Calculated properties

| crystal | space group | system | method | calculated band gap [eV] |
|---|---|---|---|---|
| orthorhombic TaNbC2 | Pmm2 | - | LAK | 0.00 |
| monoclinic Ge3TiO8 | P2/m | cell parameters taken from Ge3SiO8 | hybrid DFT (HSE06) | 3.34 |
| rhombohedral TiNbCN | R3m | [1-100]–[0001] shear strain: +3.38% | DFT (PBE) | 0.00 |
| trigonal NiAg2In | P3m1 | at p = 6 GPa | RPBE | 0.00 |
| monoclinic SnGeGaSb3Te8 | Pm | - | hybrid DFT (HSE06) | 0.00 |
| HfZrBi2Br2 | - | 2D form, under an in-plane biaxial strain of +0.5% | DFT-LDA | 0.00 |
| monoclinic Hf2Nb2CN3 | Pm | +0.75% (001) biaxial strain | DFT (PBEsol) | 0.00 |
| Sr2HfSnO6 | I4/m | - | DFT (PBE) | 4.26 |